Calculated properties

r²SCAN gives tetragonal Ba₂AgZn₃In₄ in #115 a density of states at the Fermi level of 0.46 per eV per atom. r²SCAN predicts that cubic ZrFe₄Au in #216 has a density of states at the Fermi level of 0.35 per eV per atom. r²SCAN gives Zr7Co2Rh2 in Imm2 a density of states at the Fermi level of 0.81 per eV per atom. r²SCAN gives trigonal AgCrIrO₆ in #163 a density of states at the Fermi level of 0.46 per eV per atom. r²SCAN gives cubic NbWCrMn in #216 a density of states at the Fermi level of 0.36 per eV per atom. r²SCAN+rVV10 predicts that MgSnSb in P21/m has a density of states at the Fermi level of 0.24 per eV per atom. r²SCAN gives hexagonal FeNb₄S₈ in #194 a density of states at the Fermi level of 0.35 per eV per atom. r²SCAN gives calcium ferrite-type NaRh₂O₄ a density of states at the Fermi level of 0.18 per eV per atom.